DFT results

Ca₃Cl₁₀Tl₄ (I4/mmm) by r2SCAN+rVV10 -> calculated E_g^dir 4.42 eV, calculated band gap including spin-orbit coupling 4.05 eV
F₁₀Hg₃Nb₂O₄S (Fdd2) by r2SCAN+rVV10 -> electron effective mass along [100] 2.8 mₑ, electron effective mass along [010] 3.0 mₑ, electron effective mass along c 14 mₑ
Ca₈InMg₂ (Imm2) by DFT-r2SCAN -> colour parameter L* 83, colour parameter a* 0.00, CIE b* 1, chroma (C*_ab) 1
Ca₃MgPd₄ (P4/mmm) by DFT-r2SCAN -> C_abs/V of a small sphere in water (400–700 nm) 37 μm²/μm³, C_abs/V of a small sphere in water (700–1350 nm) 4.4 μm²/μm³
CsKPdF6 (P3m1) by DFT-r2SCAN -> E_above_hull 21 meV atom⁻¹, E_coh per atom 3.54 eV atom⁻¹, density ρ 4.17 g/cc
Cr₂FeNaO₈ (C2/m) by r2SCAN+U shifted to the HSE06 gap -> principal refractive index at 589 nm (axis inclined 40° to c) 2.26, refractive index at 589 nm for light polarized at 40° to a 2.30, refractive index at 589 nm for light polarized along b 2.36
CuGa₃La₂Zn₄ (P4̄m2) by DFT-r2SCAN -> Fermi-level density of states 0.39 per eV per atom
BaF₆Zn₂ (P3̄1m) by DFT-r2SCAN -> m_e* (∥ ab) 0.52 mₑ, electron effective mass along c 0.57 mₑ
AuNi₂Sc₂ (P4/mbm) by DFT-r2SCAN -> electric field gradient V_zz at Sc 2.37 ×10²¹ V/m², EFG asymmetry parameter η at the Sc site 0.16, absolute value of eQV_zz/h at the scandium nucleus 12.6 MHz, highest pure quadrupole resonance frequency of scandium 2.70 MHz, electric field gradient V_zz at Ni 6.64 ×10²¹ V/m², EFG asymmetry parameter η at the Ni site 0.05
eta-carbide CCo₂W₄ by DFT-r2SCAN -> ⟨q_Bader⟩(W) 0.66 e, ⟨q_Bader⟩(Co) -0.41 e, ⟨q_Bader⟩(C) -1.83 e
CdCl₆RhTl (P312) by r2SCAN+rVV10 -> volume per atom 27.5 Å³/atom
CsB3O5 (P212121) by DFT-r2SCAN -> average Bader volume of Cs 37.2 Å3, average Bader volume of B 1.5 Å3, average Bader volume of O 16.2 Å3